DFT results

formula & case & method & remark & Cu 2p3/2 binding energy (referenced to the Fermi level, calibrated to one measured line) [eV] & Cu 2p3/2 binding energy shift relative to the substrate peak [eV] \\
\hline
pristine Cu(111) & surface Cu atom (bonded to 9 Cu, and to N of the adsorbate; 0.3 Å above the adsorbate-free surface's top heavy atom; one of 3 alike) beside intact adsorbed Mo(NtBu)2(NMe2)2, surface coverage 0.67 nm⁻² & PBEsol ΔSCF on r2SCAN+rVV10 geometries & its lab check passed, but had no case like this & 932.69 & -0.12 \\